DFT results

AgMg2AlTe4 [I-42m] was studied in HSE06, where its calculated E_g (direct) equals 2.63 eV and its calculated E_g^SOC equals 2.40 eV.
Within r2SCAN, the (010) surface of Hf6Zr3O [Cmc21] is found to have a specific surface energy of 1.99 J/m2.